Calculated properties

* SiO₂ (amorphous, OH coverage 4.1 nm⁻²), reaction O-H* + SiI4 → O-SiI3* + HI (first ligand exchange), 1.45 nm² supercell: r2SCAN+rVV10 (remark: one patch of a glass that a learned potential made; charges from the smooth valence density) Bader partial charge q of the Si reaction center in the transition state 1.88 e, Bader partial charge q of the I reaction center in the transition state -0.48 e